Ba$_4$Cu (Cmce) by r²SCAN+rVV10 -> barrier to sliding 7.86 meV/Å², barrier to sliding, at the harder gap if there are two 7.86 meV/Å²
Bi2SeS2 (R-3m) by the RPA on parting layers (on PBEsol's orbitals, with r²SCAN+D4's spacing and relaxation) -> exfoliation energy by the RPA 17.0 meV/Å²
Ti$_2$CoSi$_2$ (C2/m) by r²SCAN -> formation energy -0.75 eV per atom
forsterite (Mg2SiO4) (Pnma), Li on Mg's site by r²SCAN, against HSE06's band edges -> defect's acceptor level, above the valence-band top 1.85 eV, defect's deepest level, from the nearer band edge 1.85 eV, peak of the defect's emission 3.46 eV, defect's classical barrier to capture 2.15 eV